Computed values

Crystal	Space group	Method	Remark	Highest Γ-point phonon frequency [1/cm]
Cs2Rb2Mg4Sb3As	I4mm	PET-OMAD-S (machine-learned potential)	without LO-TO splitting	268